Calculations on Sb2S3 in P-1, triclinic with LDA yield a hole mass (harmonic mean over directions) of 1.605 m_e. Calculations on a 2D slab of ordered MoS0.6Se1.4 in Cm, monoclinic (2 layers) with r2SCAN+D3(BJ) yield a hole mass (harmonic mean over directions) of 1.249 m_e. Calculations on Cd4ZnSe2Te3 in Imm2, orthorhombic with r2SCAN yield a hole mass (harmonic mean over directions) of 0.243 m_e. With BLYP+U, we obtain for Ca4MnHgO6 in C2/m (remark: doubtful) a hole mass (harmonic mean over directions) of 2.025 m_e. With N12, we obtain for a 2D slab of ordered In0.875Ga0.125Se in Cm, monoclinic (1 layer) a hole mass (harmonic mean over directions) of 3.975 m_e. With rev-vdW-DF2, we obtain for Sn4Ge4SeSTe6 in Cm, monoclinic (remark: doubtful: the gap is so narrow that the bands may be inverted) a hole mass (harmonic mean over directions) of 0.261 m_e. With PBEsol, we obtain for K2Fe2AlGaH12 in C2, monoclinic (remark: doubtful) a hole mass (harmonic mean over directions) of 6.872 m_e. With LDA, we obtain for YBi2Cu3O6 in C2/m (remark: doubtful) a hole mass (harmonic mean over directions) of 1.308 m_e. With TASK, we obtain for Ga3Al2InSb3As3 in P1 a hole mass (harmonic mean over directions) of 0.159 m_e and a median energy of the optical transitions of 4.586 eV. With PBEsol, we obtain for CsVN2 in Fd-3m, cubic (remark: doubtful) a hole mass (harmonic mean over directions) of 0.253 m_e. With PBEsol, we obtain for LiAlS2 in I-42d a hole mass (harmonic mean over directions) of 0.701 m_e. With r2SCAN, we obtain for Ge5C3 in I-42m, tetragonal a hole mass (harmonic mean over directions) of 0.232 m_e, a shear modulus (Hill average) of 114.7 GPa, a Young's modulus (Hill average) of 270.2 GPa, an elastic constant C11 of 254.9 GPa, an elastic constant C12 of 81.00 GPa and an elastic constant C13 of 84.69 GPa.